Computed values

PBEsol ΔSCF on r2SCAN+rVV10 geometries run on pristine iridium (111) substrate, C atom (bonded to 3 H and N; one of 2 alike) of intact adsorbed HNMe2, adsorbate coverage of 0.98 per nm² (remark: its lab check passed, but had no case like this) finished: C 1s core-level binding energy (CLBE, Fermi-level reference, aligned to one measured peak) = 285.29 eV
HSE06 ΔSCF on r2SCAN+rVV10 geometries run on fluorine-passivated Si(100)-2×1 surface with a single F on every dimer atom, C atom (in C5H5N; bonded to H and 2 C; one of 3 alike) of reacted pyridine (inserted into a surface Si-Si bond), adsorbate coverage of 0.85 per nm² (remark: other products may be lower) finished: C 1s core ionization energy (relative to the vacuum level of the surface with no adsorbate, calibrated using one experimental peak) = 290.21 eV
HSE06 ΔSCF on r2SCAN+rVV10 geometries run on amorphous SiO2 with a surface OH density of 4.1 nm⁻², C atom (in a molecule with no bond to the surface; bonded to 2 H and 2 C; 0.4 Å above the adsorbate-free surface's top heavy atom; one of 3 alike) of intact adsorbed HexSH, adsorbate coverage of 0.69 per nm² (remark: its lab check passed, but had no case like this; one small patch, and a learned potential made the glass; the surface is metastable, as it has a lower form) finished: C 1s core ionization energy (relative to the vacuum level of the surface with no adsorbate, calibrated using one experimental peak) = 289.61 eV
PBEsol ΔSCF on r2SCAN+rVV10 geometries run on bare Ru(0001), C atom (bonded to 3 F and C; C-F 1.35 Å, C-C 1.52 Å) of intact adsorbed hexafluoroacetylacetone (enol), coverage 0.99 per nm² (remark: its lab check passed, but had no case like this) finished: C 1s core-level binding energy (CLBE, Fermi-level reference, aligned to one measured peak) = 290.89 eV
r2SCAN ΔSCF on r2SCAN+rVV10 geometries run on bare Mo(110), C atom (bonded to 3 H and N; one of 4 alike) of intact adsorbed SiMe2(NMe2)2, coverage 0.89 per nm² (remark: its lab check passed, but had no case like this; at best metastable, as a reacted form is lower) finished: C 1s core-level binding energy (CLBE, Fermi-level reference, aligned to one measured peak) = 286.08 eV
HSE06 ΔSCF on r2SCAN+rVV10 geometries run on hydroxylated (001) face of monoclinic-phase HfO2 bearing 7.6 bridging OH groups per square nanometer, C atom (in C6H18HfN3; bonded to 3 H and N; one of 6 alike) of the adsorbed product of the step O-H* + Hf(NMe2)4 → O-Hf(NMe2)3* + HNMe2, adsorbate coverage of 0.95 per nm² (remark: its lab check passed, but had no case like this; the product may have lower forms) finished: C 1s core ionization energy (relative to the vacuum level of the surface with no adsorbate, calibrated using one experimental peak) = 290.48 eV
PBEsol ΔSCF on r2SCAN+rVV10 geometries run on pristine copper (111) substrate, C atom (bonded to 3 H and C) of intact adsorbed MeCHO, adsorbate coverage of 1.14 per nm² (remark: the hole is probably overscreened in this small cell; a charge-transfer final state, so the main line may lie higher) finished: C 1s core-level binding energy (CLBE, Fermi-level reference, aligned to one measured peak) = 285.93 eV
r2SCAN ΔSCF on r2SCAN+rVV10 geometries run on clean RuAl(110), C atom (in C5H5; bonded to H and 2 C, and to Ru of the surface; one of 5 alike) of reacted MgCp2 (split into C5H5Mg (on Al and Ru) and C5H5 (on Ru)), adsorbate coverage of 1.00 per nm² (remark: its lab check passed, but had no case like this; other products may be lower) finished: C 1s core-level binding energy (CLBE, Fermi-level reference, aligned to one measured peak) = 284.33 eV
r2SCAN ΔSCF on r2SCAN+rVV10 geometries run on bare α-Al2O3 (0001) substrate, C atom (in C4H10Ga; bonded to 3 H and C; C-C 1.53 Å) of reacted GaEt3 (split into C4H10Ga (on Al and O) and C2H5 (on Al)), adsorbate coverage of 0.73 per nm² (remark: its lab check passed, but had no case like this; other products may be lower) finished: C 1s core ionization energy (relative to the vacuum level of the surface with no adsorbate, calibrated using one experimental peak) = 290.97 eV
PBEsol ΔSCF on r2SCAN+rVV10 geometries run on bare TiN(100), C atom (in C3H7Cl2Si; bonded to 2 H and 2 C) of reacted Si(nPr)Cl3 (split into C3H7Cl2Si (on Ti) and Cl (on Ti)), coverage 0.86 per nm² (remark: its lab check passed, but had no case like this; other products may be lower; the hole is probably overscreened in this small cell; a charge-transfer final state, so the main line may lie higher) finished: C 1s core-level binding energy (CLBE, Fermi-level reference, aligned to one measured peak) = 285.65 eV